## V_O + Cl near the interface of a-Al2O3 on a-SiO2, 1.2 Å into the amorphous Al2O3 from interface 1
HISS results
remark: one site in one model; a metastable level in HSE06; includes a wider rearrangement of the stack; the same calculation in HSE06 missed its lab check
ε(+1/0) − E_VBM, a-Al2O3: 5.41 eV
ε(0/-1) − E_VBM, a-Al2O3: 5.22 eV

## As vacancy in the interface region of Al2O3 on As-terminated In0.5Ga0.5As(001), 9.7 Å into the In0.5Ga0.5As from interface 1, the upper As-terminated (001) face of In0.5Ga0.5As against Al2O3, at a site bonded to 2 Ga + 2 In
HSE results
remark: one site in one model; one charge is only metastable; the defect moves or rebonds away from this site; not converged with the cell's size; this method missed its lab check
ε(-2/-3) − E_VBM, a-Al2O3: 4.91 eV
conduction band minimum of amorphous Al2O3 minus the (-2/-3) charge transition level: 0.52 eV